Computed values

We ran DFT-HSE06 on Ti₇W₆O₃₀ (space group P3) and found that its ΔHf is -2.55 eV atom⁻¹. We ran DFT-PBEsol on RbRh3O6 (space group C2/m) (remark: doubtful) and found that its ΔHf is -1.05 eV atom⁻¹. When LaO2 (space group Fm-3m) is calculated with WC (remark: doubtful: a missing or small moment may come from starting with too little spin, or none), the ΔHf is -2.78 eV atom⁻¹. We ran DFT (LDA) on MgSiN₂ (space group P6̄m2) and found that its ΔHf is 0.05 eV atom⁻¹. When Zr₂MnIr₂ZnAl₂ (space group Fmm2) is calculated with MACE-MPA-0 (machine-learned potential), the ΔHf is -0.57 eV atom⁻¹. We ran mBEEF on Ti₄SnSb (space group P6̄m2) and found that its ΔHf is -0.43 eV atom⁻¹. We ran DFT (LDA) on MnNi₆Zn (space group P4/mmm) and found that its ΔHf is -0.09 eV atom⁻¹. When MoCo₃Si₅ (space group I4̄m2) is calculated with DFT-HSE06, the ΔHf is -0.25 eV atom⁻¹.